DFT results

RPBE//PBE0-D3(BJ) predicts that the gas-phase reaction SiF(CH3)3 → SiF(CH2)(CH3) + CH4 (remark: the same calculation in ωB97M-V missed its lab check on main-group barriers) has an activation enthalpy of an individual reaction step at 298 K of 338.9 kJ mol⁻¹.
r²SCAN predicts that m-ZrO<sub>2</sub> (space group P21/c) with substitutional Al at 6.25% and Sc at 6.25% of cation sites plus charge-compensating vacancies at 3.12% of O sites (stress-free, Zr<sub>28</sub>Al<sub>2</sub>Sc<sub>2</sub>O<sub>62</sub> SQS supercell, one configuration) (remark: not checked against measurements) has a one third of the trace of the optical dielectric tensor of 4.69.
r²SCAN gives 1/2[1-10](111) slip in cubic BeSe (space group F-43m) (shuffle set) (remark: not checked against measurements) an unstable stacking fault energy γ<sub>usf</sub> with in-plane relaxation also allowed of 1311 mJ/m² and a fractional slip displacement at the energy maximum, with lateral as well as normal relaxation of 0.5.
RPBE at r2SCAN's lattice predicts that N on Si's site next to Se on Si's site in diamond cubic Si (space group Fd-3m) (charge +1, C3v symmetry) has a ⟨d(N–Si)⟩ (defect N, 3 neighbors, 64-site cell) of 1.850 Å.
LDA predicts that polar orthorhombic (Pca21) ZrO2 with Sr on 3.12% of the cation sites and compensating vacancies on 1.56% of the O sites (clamped to the polar phase's (111) plane at -3% biaxial strain, in its own lowest orientation, one quasi-random Zr31SrO63 cell) (remark: not checked against measurements) has a pseudocubic lattice parameter, shortest axis of 4.981 Å, a length of the middle pseudocubic axis of 4.994 Å and a longest pseudocubic lattice constant of 5.159 Å.
harmonic transition-state theory on rev-vdW-DF2 gives the reaction Cu(hfac)2* → Cu(hfac)* + hfac* on Al-terminated θ-CuAl2(001) precovered with 2.7 CH3 per nm² (1.83 nm² cell, hfac: hexafluoroacetylacetonate) (remark: this method missed its lab check on clean surfaces' barriers; the surface itself rearranges; it may split as it lands; the saddle has no imaginary mode on a rigid slab; may be too fast, as any rise to the separated fragments isn't counted) a log10(k<sub>f</sub>/s⁻¹) at 200 °C of 11.5, a log10(k<sub>f</sub>/s⁻¹) at 300 °C of 11.7 and a log10(k<sub>f</sub>/s⁻¹) at 400 °C of 11.8.
DD-PBE0 on r2SCAN+rVV10 geometries gives Zr-substituted perovskite CaTiO<sub>3</sub> (7 Zr on Ti sites per 8 formula units) (SQS, no configurational averaging, zero stress, space group: P-1) (remark: not checked against measurements) a calculated VBM–CBM gap of 5.3 eV.
harmonic transition-state theory on RPBE//rev-vdW-DF2 predicts that the step from cyclo[C(CHC)CHCHCHCHCH]* and O* (initial state) to cyclo[C(CC)CHCHCHCHCH]* and OH* (final state) on the Ru(10-15) facet has a log10 of the forward rate constant in s⁻¹ at 200 °C, per site at unit coverages of -4.1, a log10 of the forward rate constant in s⁻¹ at 300 °C, per site at unit coverages of -1.0, a log10 of the forward rate constant in s⁻¹ at 400 °C, per site at unit coverages of 1.2 and a log₁₀(k_−1/s⁻¹), reverse step, per site with θ = 1 for each reacting adsorbate, T = 300 °C of 2.8.
HSE06 gives Mo at an interstitial site (Mo<sub>i</sub>) in ZB GaAs (neutral charge state) (remark: from a small supercell, whose images affect the defect strongly) a diagonal element of the isotropic on-site force-constant matrix of Mo of 11.6 eV/Å².
PBE0-D3(BJ)/SMD//B3LYP-D4 gives the aqueous cleavage of the Si-N bond of Si(NH2)3-NHSiH3 (a cluster model of silicon nitride) by acetic acid (associative attack at 1 molar etchant, with 3 more water molecules included explicitly) (remark: this method missed its lab check) a free energy of adduct intermediate IM3 with respect to the isolated reactants at 25 °C of -16.5 kJ mol⁻¹, a relative Gibbs energy of intermediate 4 (adduct, 25 °C, separated reactants taken as zero) of 27.1 kJ mol⁻¹, a free energy of intermediate 5 (adduct) at 25 °C with respect to the separated reactants of 13.2 kJ mol⁻¹, a Gibbs free energy of TS6 (Si-N bond cleavage) relative to the separated reactants at 25 °C of 23.9 kJ mol⁻¹ and a ΔG(separated reactants → product complex) at 25 °C of -46.4 kJ mol⁻¹.
r2SCAN on HSE06 geometries predicts that Nb on Si's site in alpha-quartz SiO2 (space group P3221) (charge -1, spin 1, about C2 symmetry, nucleus: Si with 4 O at 1.58 to 1.63 Å, 3.2 Å from the atom with the most spin, mean of 2 alike) has a spin-up minus spin-down electron count in the atom's Voronoi cell of 0.008 electrons.
r²SCAN predicts that the Σ51 (551)[1-10] symmetric tilt grain boundary in CsCl-type IrAl (remark: not checked against measurements) has a GB energy of 1.328 J m-2 and an excess volume per unit area of 0.41 Å.